{"compound": "Sn2CGe", "space_group": "R3m", "method": "MACE-MPA-0 (machine-learned potential)", "E_form [eV per atom]": 0.58}
{"compound": "cristobalite-type BPO4", "space_group": "I-4", "system": "Ge substituting for P, 1 in 5", "method": "optB88-vdW", "total spin magnetic moment of the cell [Bohr magnetons]": 1, "maximum local spin moment [Bohr magnetons]": 0.177}